tetragonal ordered HgS0.5Se0.5 (space group P-4m2) by Stillinger-Weber (force field) => volume 27 Å³ per atom